DFT results

Crystal & Symmetry & Case & Functional & Remark & Result \\
\hline
CuMo$_{2}$Nb & P4/mmm, #123 & - & LDA & doubtful: it includes the strain energy of another functional's geometry & ΔH$_{f}$ 0.16 eV per atom \\
ordered GaP$_{0.4}$As$_{0.4}$Sb$_{0.2}$ & R3m, #160 & +0.5% (10-10) biaxial strain & PBEsol0+SOC & - & theoretical E$_{gap}$ 0.95 eV \\
GaHf$_{3}$N$_{2}$ & Immm, #71 & - & PBEsol & - & DOS near E$_{F}$ (about ±0.2 eV) 0.284 states/eV per atom \\
MoV & P4/nmm, #129 & 4/4 superlattice & PBEsol & - & volume 14.2 Å3/atom \\
Ag$_{2}$Cu$_{4}$La & I4/mmm, #139 & - & PBEsol & - & DOS near E$_{F}$ (about ±0.2 eV) 0.617 states/eV per atom; shear modulus (VRH average) 29.96 GPa; Hill-averaged Young's modulus 82.20 GPa; elastic tensor component C$_{11}$ 154.9 GPa; elastic tensor component C$_{12}$ 92.08 GPa; elastic tensor component C$_{13}$ 73.48 GPa \\
Ta3In3Al2 & P-62m & - & MN12-SX & - & theoretical E$_{gap}$ 0.00 eV \\
KHBr2 & C2/c & - & r²SCAN & - & effective mass of electrons 0.41 mₑ \\
ordered Sn$_{0.375}$Si$_{0.125}$Ge$_{0.5}$ & Pmm2, #25 & at a pressure of 3 GPa & PBEsol & without LO-TO splitting & highest phonon wavenumber at q = 0 (without LO–TO splitting) 360 cm⁻¹ \\
ZnRa$_{2}$SeO$_{6}$ & Fm-3m, #225 & - & PET-MAD-S 1.6 (machine-learned potential) & - & volume 13.1 Å3/atom \\
InCdMoF$_{6}$ & P312, #149 & - & vdW-DF-cx & - & volume 17.7 Å3/atom \\
CuK$_{4}$TlO$_{2}$S & P4/mmm, #123 & - & MS-B86bl & - & effective mass of electrons 0.50 mₑ \\
Ru$_{2}$C & Pnnm, #58 & keeping the Co$_{2}$C lattice & HSE06 & - & lowest ω$_{opt}$(Γ) (< 0 if imaginary) 143.3 cm⁻¹ \\
Hg$_{4}$BeSe$_{5}$ & I-4, #82 & +1% (001) biaxial strain & r²SCAN & without LO-TO splitting & highest phonon wavenumber at q = 0 (without LO–TO splitting) 431 cm⁻¹ \\
ordered Cd$_{0.2}$Hg$_{0.4}$Zn$_{0.4}$S & Imm2, #44 & - & HSE06 & - & theoretical smallest direct gap 1.474 eV \\
AuCuGaAl & Cmme & - & r²SCAN+SOC & - & ΔH$_{f}$ -0.13 eV per atom \\
ordered Cd$_{0.5}$Hg$_{0.5}$S$_{0.75}$Se$_{0.25}$ & Pmm2, #25 & - & Stillinger-Weber (force field) & - & shear modulus (VRH average) 30.08 GPa; Hill-averaged Young's modulus 77.56 GPa; ν$_{H}$ 0.289; v$_{L}$ (polycrystal) 3.958 km s⁻¹; aggregate shear-wave velocity V$_{S}$ 2.155 km s⁻¹; Debye temperature derived from elastic moduli 242.6 K \\